Computed values

DFT-r2SCAN gives the lanthanum yttrium boride LaY3B24 [P4/mmm, no. 123] a Fermi-level DOS projected onto La 5d orbitals (per eV per La atom) of 0.29, a Fermi-level DOS projected onto La 4f orbitals (per eV per La atom) of 0.16, a Fermi-level DOS projected onto Y 4d orbitals (per eV per Y atom) of 0.39 and a Fermi-level DOS projected onto B 2p orbitals (per eV per B atom) of 0.061.
DFT-r2SCAN gives CrRh4Pt4 [I4/mmm] a Fermi-level DOS projected onto Cr 3d orbitals (per eV per Cr atom) of 0.93, a Fermi-level DOS projected onto Rh 4d orbitals (per eV per Rh atom) of 1.29 and a Fermi-level DOS projected onto Pt 5d orbitals (per eV per Pt atom) of 0.72.
DFT-r2SCAN gives the niobium molybdenum aluminum carbide Nb2Mo4Al3C3 [C2/c, no. 15] a Fermi-level DOS projected onto Nb 4d orbitals (per eV per Nb atom) of 0.85, a Fermi-level DOS projected onto Mo 4d orbitals (per eV per Mo atom) of 1.24, a Fermi-level DOS projected onto Al 3p orbitals (per eV per Al atom) of 0.14 and a Fermi-level DOS projected onto C 2p orbitals (per eV per C atom) of 0.089.
DFT-r2SCAN predicts that the calcium mercury antimonide Ca4Hg3Sb [I4/mmm, no. 139] has a Fermi-level DOS projected onto Ca 3d orbitals (per eV per Ca atom) of 0.32, a Fermi-level DOS projected onto Hg 5d orbitals (per eV per Hg atom) of 0.009, a Fermi-level DOS projected onto Sb 5s orbitals (per eV per Sb atom) of 0.051 and a Fermi-level DOS projected onto Sb 5p orbitals (per eV per Sb atom) of 0.13.
DFT-r2SCAN predicts that Ti3TcRh2 [P4/mmm] has a Fermi-level DOS projected onto Ti 3d orbitals (per eV per Ti atom) of 0.64, a Fermi-level DOS projected onto Tc 4d orbitals (per eV per Tc atom) of 0.13 and a Fermi-level DOS projected onto Rh 4d orbitals (per eV per Rh atom) of 0.54.
DFT-r2SCAN gives CrFe2Ni intermetallic [I4/mmm, no. 139] a Fermi-level DOS projected onto Cr 3d orbitals (per eV per Cr atom) of 0.52, a Fermi-level DOS projected onto Fe 3d orbitals (per eV per Fe atom) of 0.49 and a Fermi-level DOS projected onto Ni 3d orbitals (per eV per Ni atom) of 0.30.
DFT-r2SCAN gives MgMn2Pt9 [P4/mmm] a Fermi-level DOS projected onto Mn 3d orbitals (per eV per Mn atom) of 0.27 and a Fermi-level DOS projected onto Pt 5d orbitals (per eV per Pt atom) of 0.80.
DFT-r2SCAN gives Sc2CO [C2/c] a Fermi-level DOS projected onto Sc 3d orbitals (per eV per Sc atom) of 0.032, a Fermi-level DOS projected onto C 2p orbitals (per eV per C atom) of 0.032 and a Fermi-level DOS projected onto O 2p orbitals (per eV per O atom) of 0.006.